Calculated properties

barium titanate in P4mm, #99 (tetragonal perovskite structure, in tension along [111], other stresses relaxed) was studied in RPBE (remark: in r2SCAN the structure is unstable, or nearly so, even before it's strained; the structure may change to another form before the highest stress), where its true tensile stress at 12.5% strain equals 6.05 GPa and its true tensile stress at 15% strain equals 5.87 GPa.

Within DFT-PBEsol, an ordered alloy with Re on 1 of 16 Ru sites in Ru in P63/mmc (neutral Ru15Re cell of symmetry P-6m2, in tension along [0001], other stresses relaxed) is found to have a true tensile stress at 11.2% strain of 48.3 GPa, a true tensile stress at 12.5% strain of 47.7 GPa and a true tensile stress at 15% strain of 44.6 GPa.